Simulation summary

Compound; Method; Remark; Activation barrier from the adsorbed reactant [eV]
elementary step cyclo[CH(O)CH2CH2CHCHCH]* → cyclo[CCH(O)CH2CH2CHCH]* + H* on the Ru(10-11) surface; optB88-vdW//rev-vdW-DF2; the same calculation in rev-vdW-DF2 missed its lab check; 0.42